Calculated properties

| Formula | Space group | System | Theory | Remark | Substitutional energy [eV] |
|---|---|---|---|---|---|
| Ag₂PbSnCl₆ | R3 | fluorine-for-chlorine substitution (site 1 of 2), substituted fraction x = 1/24 | DFT-HSE06 | doubtful: it includes the strain energy of another functional's geometry | -1.53 |